Computed values

| formula | space group | case | functional | remark | result |
|---|---|---|---|---|---|
| FeTi5Sn2O16 | C2/m | - | r2SCAN+U | - | largest atomic magnetic moment 3.37 μB; magnetization 0.00 T; energy of the lowest non-ferromagnetic order relative to the ferromagnetic state -2.6 meV per magnetic atom |
| xenotime-type holmium arsenate | - | - | r2SCAN+rVV10 | 4f levels left out | theoretical VBM–CBM gap 4.8 eV |
| CaSiN2 (calcium silicon nitride) | P2_12_12_1 | B_Si | r2SCAN, against HSE06's band edges | - | B acceptor ionization energy 1.10 eV; depth ΔE of the deepest defect level from the closer of Ec and Ev 1.10 eV |
| CuZn2InS4 | I-4 | - | HSE | - | theoretical Eg (direct) 2.02 eV; theoretical energy gap including spin-orbit interaction 2.01 eV |
| NbSn2LuO6 | R3m | - | r²SCAN | - | formation energy per atom -2.5 eV atom⁻¹ |
| Pt3AgF16 | P-1 | - | r²SCAN | - | surface energy weighted by Wulff facet area fractions 0.14 J/m2; surface area fraction of the dominant form on the equilibrium crystal shape 41 %; Wulff shape flatness 1.41; elongation of the equilibrium crystal habit 2.25; Wulff shape sphericity Ψ 0.71; E_form (5 nm NP) -1.360 eV atom⁻¹ |
| NiAl2O4 (nickel aluminate) | Imma | - | r2SCAN+U | - | largest atomic magnetic moment 1.68 μB; magnetization 0.00 T; energy of the lowest non-ferromagnetic order relative to the ferromagnetic state -7 meV per magnetic atom |
| ZnMg8N6 | P6_3/mcm | - | HSE | - | theoretical Eg (direct) 2.18 eV |